{"compound": "N diffusion toward the bulk at the Rh(100) surface", "system": "N_ads → N_sub for the weakest-bound of 6 adatoms per cell (10.4 atoms nm⁻²), minimum-energy sites, subsurface site taken within the first 2.15 Å, coadsorbates staying on the surface", "method": "BEEF-vdW + harmonic transition-state theory on rescaled rev-vdW-DF2 geometries and vibrations", "remark": "not checked against measurements; metastable, as a structure with two adatoms bonded lies lower; a lower route may have been missed", "base-10 logarithm of the rate constant in s⁻¹ at 200 °C": 5.8, "base-10 logarithm of the rate constant in s⁻¹ at 300 °C": 7.0, "base-10 logarithm of the rate constant in s⁻¹ at 400 °C": 7.9}